r2SCAN+rVV10//rev-vdW-DF2 run on CH3CH2OH on Ru(0001) precovered with 1.3 ethylbenzene molecules per nm², 1.59 nm² cell, PhEt: ethylbenzene (remark: the same calculation in rev-vdW-DF2 missed its lab check on clean surfaces; the clean surface's cell may differ in width) finished: coverage-induced change in adsorption energy from the clean surface (positive if weaker) = 0.16 eV
optB88-vdW//rev-vdW-DF2 run on CH3OH on Mo(110) precovered with 1.7 ethylbenzene molecules per nm², 1.75 nm² cell, PhEt: ethylbenzene (remark: the same calculation in rev-vdW-DF2 missed its lab check on clean surfaces; the search may have missed a lower arrangement of the layer; the clean surface's cell may differ in width) finished: coverage-induced change in adsorption energy from the clean surface (positive if weaker) = 0.20 eV